Calculated properties

compound & symmetry & system & method & remark & ionization potential [eV] \\
\hline
Ba2FeGe2O7 & P-421m & (100) surface, ending in Ba over O and GeO, from the bulk band edges & r2SCAN+U & - & 1.9 \\
(310)-oriented NiCoCr4S8 surface & F-43m & top layer a half layer of S, then Cr (out of NiCoCr2), a half layer of S, a half layer of Cr2S4, a half layer of S, NiCoCr (out of NiCoCr2), a half layer of S and Cr2S4, from the bulk band edges & r²SCAN & - & 5.9 \\
(010)-oriented BaCaGa4O8 surface & Imm2 & top layer Ga2O3, then Ga2O3, from the bulk band edges & HSE & - & 7.8 \\
(10-11)-oriented Ca3SeS2 surface & P-3m1 & top layer a half layer of Se, then Ca, from the bulk band edges & r²SCAN & - & 5.4 \\
(100)-oriented Cd4Te3S surface & Pmn2_1 & top layer Cd2TeS, then Cd, from the bulk band edges & HSE & - & 5.8 \\
(103)-oriented Cu2MgSnTe4 surface & I-4 & top layer Te, then Cu, from the bulk band edges & HSE & - & 5.6 \\
(011)-oriented phase III thallium(I) nitrate surface & - & top layer O, then N and O, from the bulk band edges & r²SCAN & - & 6.7 \\
MgF2 (magnesium fluoride) & Pbcn & (110) facet, top layer F, then Mg, from the bulk band edges & HSE & - & 10.3 \\
(010)-oriented NaCdVO4 surface & Cmcm & top layer 2 O, then Na, from the bulk band edges & r²SCAN & - & 7.5 \\
(31-1)-oriented Sr2Cu2HfS5 surface & C2/m & top layer Cu, then SrS, from the bulk band edges & r²SCAN & - & 3.9 \\
CuCrSe2 (copper chromium diselenide) & R3m & (10-14) facet, top layer a half layer of Cu, then Se, from the bulk band edges & r²SCAN & - & 5.2 \\
(001)-oriented distorted infinite-layer CaFeO2 surface & - & top layer Ca, then 2 O, from the bulk band edges & r2SCAN+U & - & 2.4 \\
(01-12)-oriented 12R-Cs2NaCrF6 surface & - & top layer Cs, then F, from the bulk band edges & r2SCAN+U & - & 4.9 \\
(10-1)-oriented Sr2SnSbAs surface & P2_1/m & top layer Sn, then Sb, from the bulk band edges & r2SCAN+rVV10 & - & 3.7 \\
NiSO4 & Cmcm & (001) surface, ending in half a plane of Ni over O, from the bulk band edges & r2SCAN+U & - & 6.7 \\
tolovkite (IrSbS) & P213 & (100) surface, ending in SbS over Ir, from the bulk band edges & r²SCAN & - & 5.6 \\
LaCoSeO6 & P312 & (10-10) surface, ending in Co over 2 O, from the bulk band edges & HSE & - & 7.6 \\
BaDyCuTe3 & Cmcm & (130) surface, ending in Cu over Ba, from the bulk band edges & r2SCAN+rVV10 & 4f levels left out & 4.0 \\
(001)-oriented trirutile cobalt tantalate surface & - & top layer a half layer of CoO2, then TaO2, from the bulk band edges & r2SCAN+U & - & 6.7 \\
Bi2O2(SO4) & C2/c & (001) facet, top layer Bi, then O, from the bulk band edges & r²SCAN & - & 6.0 \\
(010)-oriented Rb2SnAs2 surface & Ibam & top layer Rb, then As, from the bulk band edges & r2SCAN+rVV10 & - & 2.9 \\
BaC2O2N2 (barium cyanate) & R-3c & (10-110) facet, top layer O, then N, from the bulk band edges & HSE & - & 6.8 \\
(101)-oriented Ag2Cu2O3 surface & I4_1/amd & top layer O, then Ag3Cu, from the bulk band edges & r²SCAN & - & 4.9 \\
AgZn2GaS4 & I-42m & (110) surface, ending in S over 2 Zn, from the bulk band edges & r²SCAN & - & 6.3 \\
(210)-oriented rock-salt sodium bromide surface & - & top layer a half layer of NaBr, then NaBr, from the bulk band edges & r2SCAN+rVV10 & - & 6.6 \\
(01-1)-oriented Mn3Nb(PO4)4 surface & P1 & top layer a half layer of O, then P and O, from the bulk band edges & r2SCAN+U & - & 7.6 \\
(110)-oriented CdIn2GeAs4 surface & I-42m & top layer As, then 2 In, from the bulk band edges & HSE & - & 5.1 \\
(101)-oriented MgBeSe2 surface & I-42d & top layer a half layer of Se, then Mg, from the bulk band edges & r²SCAN & - & 6.2 \\
(10-14)-oriented Ba2SeS surface & R-3m & top layer Ba2SeS, then Ba2SeS, from the bulk band edges & r2SCAN+rVV10 & - & 4.6 \\
Ag(AsF6)F & Pnma & (011) surface, ending in F over F, from the bulk band edges & HSE & - & 11.0 \\
K2Zn(NH2)4 (potassium tetraamidozincate) & P-1 & (110) facet, top layer 2 H, then H, from the bulk band edges & r²SCAN & - & 3.7 \\
(010)-oriented Sr2NbN3 surface & C2/c & top layer 2 Sr, then 2 N, from the bulk band edges & HSE & - & 2.9 \\